First-principles data

[r2SCAN+rVV10] bare W(110), HfCl4 adsorbed on a full inhibitor layer of butylphosphonic acid (bound by BuPO3H2 → PC4H10O3* + ½ H2; 5.4 per nm²), less one molecule per cell,, 1.48 nm² cell (remark: not checked against measurements; the adsorbed precursor has a lower state, perhaps behind a barrier; the reference layer relaxed to a lower form): molecular adsorption energy (negative if bound) = -0.53 eV
[LAK on r2SCAN geometries] a-InGaZnO4, O atom (bonded to 1 In, 1 Ga and 2 Zn; 3.63 Å from the defect) at an O vacancy (charge 0; the missing O was bonded to 1 In, 1 Ga and 1 Zn; nearest metals Ga at 1.7 Å, Zn at 1.8 Å, In at 2.4 Å, Zn at 3.2 Å and In at 3.4 Å) (remark: such values missed their lab check; a learned potential made the glass): NQCC C_Q for ¹⁷O = -2.62 MHz
[HSE06 at r2SCAN's lattice] 4H-SiC (P63mc), C on Si's site next to F on C's site, 4H polytype, charge +3, Cs symmetry: average distance between the defect C atom and 3 neighboring C atoms = 1.519 Å, average F–Si bond length over 2 bonds to the defect F = 1.924 Å
[PBEsol on HSE06 geometries] wurtzite AlN (P63mc, #186), N-site P (P(N)), charge +1, spin 1/2, about C3v symmetry, nucleus: N with 4 Al at 1.88 to 1.91 Å, 3.15 Å from the atom with the most spin, mean of 3 alike: ¹⁴N isotropic hyperfine coupling constant = 2.95 MHz, dipolar hyperfine coupling T of ¹⁴N (A∥ = A_iso + 2T) = 2.53 MHz, e²Qq/h (¹⁴N) = 0.19 MHz, ∫(ρ↑ − ρ↓) dV over the atom's Voronoi cell = 0.049 electrons
[B2GP-PLYP-D3(BJ)//ωB97X-D3(BJ)] the gas-phase dissociative ionization e⁻ + AlMe(NMe3) → AlMe + NMe3⁺ + 2 e⁻ (remark: not checked against measurements): thermochemical threshold at 0 K = 8.26 eV
[B3LYP-D4/C-PCM] second transition state in the aqueous cleavage of the Si-O bond of Si(C2H5)(OH)2-OSiH3 (a cluster model of a low-k film or a silane's monolayer) by water, 3 further explicit waters, in pure water, associative path; at this point: Si-O breaks and H transfer: silicon–oxygen separation along the bond to the leaving group = 1.933 Å, imaginary frequency magnitude = 501 cm⁻¹
[PBE0-D3(BJ)] the gas-phase reaction GaH2(OEt) → GaH(OEt) + H (remark: not checked against measurements): bond dissociation enthalpy, ΔH_298 = 318.1 kJ/mol, reaction entropy at 298 K and 1 bar = 119 J/(mol K)
[HSE] 4H-SiC slab with SiO2-covered polar surfaces, added N atom (bonded to 3 C at 1.54 to 1.58 Å; 3.2 Å into the 4H-SiC from the interface at the Si face (0001) of 4H-SiC) at a C vacancy with 3 N in place of 3 Si beside it (charge +2; spin moment 1 μB; 3.7 Å into the 4H-SiC from the interface at the Si face (0001) of 4H-SiC) in a stack (remark: one small model of the interface; includes a wider rearrangement of the stack; atoms move off their sites): ground-state intrinsic atomic orbital (IAO) charge on the nitrogen atom = -0.24 e
[HSE] B-O5Ta2, Ta-site In (In(Ta)): emission FWHM at 300 K for electron capture in charge state -1 = 0.79 eV
[G0W0@r2SCAN + r2SCAN relaxation energies] Si2ON2 (Cmc21), interstitial Cu (remark: a lower state may be missing; less sure for a partly filled d or f shell; the carriers may be the host's own; the host's gap may be too narrow; not converged with the cell's size; not checked against measurements): trap level Et − Ev (−/+) = 5.29 eV
[RPBE//rev-vdW-DF2] MoO2F2* + B* → MoO2F* + BF* step on the (110) surface of Mo (remark: this method puts whole depositions too far uphill): ΔE of reaction with adsorbates at infinite separation = -0.71 eV
[r2SCAN+rVV10] a free-standing (211) film of 3 cation layers cut from antipolar orthorhombic (Pbca) Hf0.5Zr0.5O2, indexed on a 10.0 × 5.2 × 5.1 Å cell, Hf and Zr in alternate planes, bare (remark: not checked against measurements): surface stress along the 7.29 Å cell edge (tensile positive) = 3.71 N/m, diagonal component of the surface stress tensor perpendicular to the 7.29 Å lattice vector (tension taken as positive) = 3.87 N/m, absolute off-diagonal component of the surface stress tensor, with one axis along the 7.29 Å cell edge = 0.14 N/m
[detailed balance with unit sticking on r2SCAN+rVV10//rev-vdW-DF2] SiHF3 adsorbate on Ru(0001) (remark: the same calculation in rev-vdW-DF2 missed its lab check on binding energies): common logarithm of the desorption rate coefficient k_des in s⁻¹ at 200 °C = 12.0, common logarithm of the desorption rate coefficient k_des in s⁻¹ at 300 °C = 12.4, common logarithm of the desorption rate coefficient k_des in s⁻¹ at 400 °C = 12.7
[r2SCAN+rVV10] bare Cu(111), reaction Ru(EtCp)2 → C14H17Ru* + H* (by C-H scission; Ru(EtCp)2 = bis(ethylcyclopentadienyl)ruthenium) at a full inhibitor layer of butylamine (bound by BuNH2 → C4H10N* + ½ H2; 6.1 per nm²), less one molecule per cell,, 1.48 nm² cell (remark: an unconfirmed saddle): transition-state C–H distance (reacting atoms) = 1.85 Å, transition-state H–Cu distance (reacting atoms) = 1.66 Å, transition-state C–Cu distance (reacting atoms) = 2.24 Å
[r2SCAN+rVV10] monoclinic (P21/c) Hf0.5Zr0.5O2 with Ge on 6.25% of the cation sites, clamped to the polar phase's (111) plane at -1% biaxial strain, in its own lowest orientation, one quasi-random Hf15Zr15Ge2O64 cell (remark: the monoclinic phase is strongly distorted): mean Bader net atomic charge on germanium = 2.53 e, mean Bader net atomic charge on hafnium = 2.73 e, mean Bader net atomic charge on zirconium = 2.69 e, mean Bader net atomic charge on oxygen = -1.35 e
[r2SCAN-D4//ωB97X-D3(BJ)] cleavage of the AsO2–Cl bond in gas-phase AsO2Cl (remark: not checked against measurements): D_0 = 2.57 eV
[CCSD(T)//PBE0-D3(BJ)] gas-phase reaction [GaF3]2 → 2 GaF3: ΔH_298K of dissociation = 173.2 kJ/mol
[scalar-relativistic MP2] Mg + Ar system (two neutral atoms in free space), lowest-energy electronic solution found, classical scattering integral over the repulsive part of the pair potential, energy as ECM (remark: not checked against measurements): diffusion cross-section Q⁽¹⁾ at E = 100 eV = 3.12 Å², diffusion cross-section Q⁽¹⁾ at E = 300 eV = 1.56 Å², diffusion cross-section Q⁽¹⁾ at E = 1000 eV = 0.706 Å², diffusion cross-section Q⁽¹⁾ at E = 3000 eV = 0.287 Å²
[RPBE//r2SCAN+rVV10] fluorinated monoclinic ZrO2(-111), with 18.0 F per nm², reaction Zr* + 4 F* + Zn(C2H5)2(g) → Zr vacancy + ZrF3(C2H5)(g) + ZnF(C2H5)(g) at a top Zr atom (originally bonded to already come out onto the surface, 6.4 Å from its site, and has 6 F), in a rebuilt form of the surface, 1.33 nm² cell (remark: r2SCAN+rVV10 missed its lab check on which materials etch; the surface has many rebuilt forms, and lower ones may exist; the surface is metastable, as it has a lower form): overall reaction energy per atom removed = 2.04 eV
[ωB97M-V//r2SCAN+rVV10] ZrCl4 adsorbed on a bare GaN(10-10) slab, intact molecule, surface coverage 1.01 nm^-2 (remark: not checked against measurements): adsorption energy (negative if bound) = -4.31 eV
[rev-vdW-DF2] interstitial hydrogen just below the palladium (111) surface, H coverage of 1.7 atoms/nm², most favorable site 2.15 to 4.3 Å beneath the surface: largest host-lattice atomic displacement u_max = 0.04 Å, elastic strain energy stored in the host lattice = 0.04 eV
[RPBE//rev-vdW-DF2] dissociation of adsorbed CH into adsorbed C and H atoms on the Co/Si-terminated CoSi2(110) surface: forward activation barrier from the adsorbed reactant = 1.86 eV
[rev-vdW-DF2//r2SCAN+rVV10] bulk Rh (Fm-3m), etch reaction Rh(s) + 2 Hhfac(g) → Rh(hfac)2(g) + H2(g) (remark: only r2SCAN+rVV10 has a lab check's verdict): overall reaction energy per atom removed = 1.81 eV
[ωB97X-D3(BJ)] the gas-phase protolysis Rh(C2H4)2(acac) + HCl → Rh(C2H4)2Cl + Hacac, Hacac: acetylacetone (enol), acac: acetylacetonate: entropy of reaction at 298 K and 1 bar = 56.1 J/(mol K), zero-point energy difference (products minus reactants) = 9.2 kJ/mol
[ωB97M-V] the gas-phase reaction Rh(thd)(CO)2 + H2 → RhH(CO)2 + Hthd, thd: 2,2,6,6-tetramethyl-3,5-heptanedionato: modulus of the imaginary harmonic frequency of the transition structure = 428 cm⁻¹, H-H distance of the breaking bond at the TS = 0.880 Å, RTS(Rh-O) for bond breaking = 2.969 Å, TS O-H bond distance (bond being made) = 1.491 Å, TS Rh-H bond distance (bond being made) = 1.744 Å
[r2SCAN-D4//PBE0-D3(BJ)] gas-phase reaction MoO2Br2 + SiH4 → MoO2HBr + SiH3Br (remark: not checked against measurements): molar enthalpy of reaction, Δ_rH_m, at 298 K = 66.5 kJ/mol
[r²SCAN] C (Fd-3m, #227), Fe interstitial migration, path: the lowest for long-range travel, charge +1: E_mig = 1.36 eV
[HSE06 on r2SCAN geometries] a-In-Zn-O (cation ratio In:Zn = 1:3), O atom (bonded to 2 In and 2 Zn; 3.23 Å from the defect) at interstitial H (charge +1; as a hydroxyl; nearest metals Zn at 2.5 Å, In at 2.6 Å, Zn at 2.6 Å, Zn at 2.6 Å and Zn at 2.6 Å) (remark: such values missed their lab check; a learned potential made the glass): NQCC C_Q for ¹⁷O = 2.52 MHz
[PBE0-D3(BJ)//ωB97X-D3(BJ)] gas-phase dissociative electron attachment e⁻ + Htriaz → triaz + H⁻, parent molecule: 1,3-diisopropyltriazene, triaz: the neutral radical of the 1,3-diisopropyltriazenido ligand (remark: not checked against measurements): thermochemical threshold at 0 K = 3.11 eV
[r²SCAN] HfO2 (Pca21), B on O's site, on the 4a site with 3 Hf + 1 O neighbours at a mean 2.21 Å: number of unpaired electrons per defect of charge -3 = 0.0, B site-projected magnetic moment inside the PAW augmentation sphere, defect charge +2 = 0.25 μB, B site-projected magnetic moment inside the PAW augmentation sphere, defect charge 0 = 0.28 μB
[PBE0-D3(BJ)//ωB97X-D3(BJ)] I⁺ fragment ion production via e⁻ + CHCl2I → CHCl2 + I⁺ + 2e⁻ in the gas phase: thermochemical threshold at 0 K = 12.16 eV
[transition-state theory on HSE06-D3(BJ)//r2SCAN+rVV10] a-SiO2 with a surface OH coverage of 4.1 per nm², reaction Mo(CO)6 → Mo(CO)5* + CO, 10 Pa gas pressure, 1.45 nm² cell (remark: r2SCAN+rVV10 missed its lab check on sticking probabilities; one patch of a glass that a learned potential made; the slab has a lower form): Arrhenius activation energy at 250 °C, relative to the adsorbed state = 1.12 eV, log k (base 10, k in s⁻¹) for the surface reaction from the adsorbed state at 250 °C = 2.4, log10(k_−1/s⁻¹) for the reverse step at 250 °C = 9.4, log10 γ (γ = reaction probability per collision) at 250 °C = -7.7